DFT results

| crystal | symmetry | case | theory | remark | result |
|---|---|---|---|---|---|
| MnFeB2 (manganese iron boride) | #38 | (010) face, slab thickness = 5.8 Å | HSE06 hybrid DFT | - | work function Φ 4.1 eV |
| intermetallic Co4Ni4CuRu5 | #6 | - | r2SCAN meta-GGA | doubtful | ΔE_f 0.2 eV per atom |
| intermetallic TaW3 | #123 | point defect Zr_{Ta}, 1/8 substitution | r2SCAN meta-GGA | - | lattice parameter a 4.526 Å; lattice parameter c 3.200 Å; average distance from the impurity site to the 8 nearest atoms 2.796 Å; lattice volume change on a per-atom basis 0.485 % |
| Sn3Se4 | C2/m | (001) surface, 18.6 Å film | MACE-MPA-0 (machine-learned potential) | - | γ_surf 0.3 J/m^2 |